Simulation summary

hybrid DFT (HSE06) run on CaAg2K2Cl6 (space group No. 12) finished: calculated least direct gap = 4.50 eV, calculated band gap with spin-orbit coupling = 4.40 eV
r²SCAN+rVV10 run on GdAtCl2 (space group No. 12) finished: field gradient Vzz (Cl) = -3.67 ×10²¹ V/m², field gradient's asymmetry (Cl) = 0.55, quadrupole coupling size (Cl) = 7.25 MHz, highest NQR line (Cl) = 3.81 MHz